First-principles data

| compound | system | functional | remark | ground-state partial charge on C from Bader analysis [e] | Bader atomic charge q(C) in the core-hole final state, hole charge counted [e] | number of electrons gained by the adsorbate on core-hole formation from Bader analysis, which overestimates the charge transfer | difference between the highest and lowest initial-state C 1s shifts of like atoms [eV] |
|---|---|---|---|---|---|---|---|
| hydroxyl-terminated α-Al2O3(0001) at a bridging OH coverage of 15.3 nm⁻² | C atom (in C6H18N3Zr; bonded to 3 H and N; one of 6 alike) of the adsorbed product of the step O-H* + Zr(NMe2)4 → O-Zr(NMe2)3* + HNMe2, surface coverage 0.73 nm⁻² | r2SCAN on r2SCAN+rVV10 geometries | the product may have lower forms | 0.37 | -0.76 | 0.14 | 0.35 |